DFT results

We ran LDA on a rhombohedral Mg2Cd3S4Se(11-20) slab (R3m) (8.2 Å film) and found that its electron affinity is 3.98 eV.

We ran HSE06 on neutral interstitial zinc in tetragonal La2PdZn4Ga3 (P-4m2) (30-atom cell) and found that its density of states within about 0.4 eV of the Fermi level is 0.338 states/eV per atom.

When CaTi2WO8 (C2/m) is calculated with PBEsol, the hole mass (harmonic mean over directions) is 2.084 m_e, the shear modulus (Hill average) is 55.62 GPa, the Young's modulus (Hill average) is 136.4 GPa, the Poisson's ratio (Hill average) is 0.226 and the longitudinal speed of sound in a polycrystal is 5.506 km/s.

We ran r2SCAN on grattarolaite (Fe3PO7) (remark: not the ground state) and found that its computed widest gap near the Fermi level is 1.241 eV and its computed gap between filled and empty levels is 1.241 eV.

When Co substituting for Ni (4-fold site) in AuNi5Te8 (I-4m2) (1 in 10) is calculated with MS1, the density of states within about 0.4 eV of the Fermi level is 0.585 states/eV per atom.

We ran mBEEF on tetragonal Zr2AgS4 (I41/amd) and found that its density of states within about 0.4 eV of the Fermi level is 0.399 states/eV per atom.

When Hf3ZnO (Cmcm) is calculated with r2SCAN+D3(BJ)-ATM, the formation energy is -1.25 eV/atom.

When a neutral Y interstitial in BaYB12 (P4/mmm) (28-atom cell, from the pure elements) is calculated with LDA (remark: doubtful: it includes the strain energy of another functional's geometry), the formation energy is 3.75 eV.

When the (11-20) surface of Co4NiCu (P3m1) (3.7 Å film) is calculated with r2SCAN, the density of states within about 0.2 eV of the Fermi level is 0.775 states/eV per atom, the spin polarisation near the Fermi level is -64.92 % and the largest spin moment on one atom is 2.173 μB.

When a monoclinic Y2Mo2Ge2C(100) slab (C2/m) (9.2 Å film) is calculated with HSE06, the work function is 3.39 eV.

When orthorhombic Cs2Mn3Se4 (Ibam) is calculated with HSE06 (remark: not the ground state), the computed widest gap near the Fermi level is 2.378 eV, the computed gap between filled and empty levels is 2.378 eV and the largest spin moment on one atom is 4.576 μB.

We ran PBEsol+DMFT on an orthorhombic Sc3CoCu2(010) slab (Cmmm) (13.4 Å film) and found that its largest lasting moment of a d shell in the paramagnet is 0.195 μB, its largest instantaneous moment of a d shell is 1.446 μB and its mass enhancement of the quasiparticles is 1.118.